Calculated properties

a mean-field microkinetic model on rev-vdW-DF2 (worse than guessing on published processes) gives the thermal Cu(hfac)(cod)/CH₃CH₂OH ALD process for Cu on Cu(111) (doses: 10 Pa for 2 s then 100 Pa for 10 s, with 5 s purges, cod: 1,5-cyclooctadiene, hfac: hexafluoroacetylacetonate) (remark: this model missed its lab check; the precursor already loosens a ligand as it lands; the model has no sink for the precursor's carbon, so any that stays limits growth; self-limited growth) a net number of Cu atoms deposited per unit area per cycle at 100 °C of 2.8 atoms/nm².